Task: estimate the GGA-PBEsol result for the solute Al on the (110) surface of W [Im-3m] (unreconstructed, with the step along [1-11], on the vicinal (5 4 -1) surface with terraces 11.6 Å wide, one Al per 8.2 Å of step, with Al in place of a step-edge W atom).
Answer: height relative to the unrelaxed step edge -0.05 Å, in-plane offset Δx from the unrelaxed step edge in the step-down direction -0.05 Å and nearest Al–W separation 2.71 Å

Task: estimate the r²SCAN result for an O atom (neighbours Zn at 1.90 Å (which has 3 O), In at 2.11 Å (5 O), In at 2.14 Å (6 O), In at 2.46 Å (6 O); 2.28 Å from the defect) at an O vacancy (charge +2; the missing O was bonded to 2 In and 1 Zn; nearest metals In at 2.3 Å, Zn at 2.4 Å, In at 2.6 Å, Zn at 2.9 Å and In at 3.1 Å) in In-Ga-Zn oxide (amorphous, 4:1:1 metal atomic ratio) (remark: such values missed their lab check; a learned potential made the glass; the sign means little, as η is near 1).
Answer: C_Q (e²qQ/h) of ¹⁷O 1.74 MHz and electric field gradient asymmetry parameter 0.97

Q: What does GGA-PBEsol give for the step along [010] on the (100) surface of nickel [Fm-3m] (obtained from the unreconstructed stepped (301) surface with single-layer steps and 5.2 Å terraces) (remark: such dipoles came out smaller than the few measured ones)?
A: The electric dipole moment of one repeat length of step (positive for work function change ΔΦ < 0) is 0.178 D.

Q: What does r²SCAN give for an Al atom inserted into amorphous TaN (relaxation started from the biggest holes in the network, averaged over sites) (remark: this method missed its lab check; a learned potential made the glass; some hops end in hardly any well; some hops don't start from their lowest state; an estimate, as the glass settled further at some sites; single hops understate the barrier to diffusion)?
A: The solution energy at the transition state of the lowest-barrier hop (bulk Al reference) is 1.89 eV.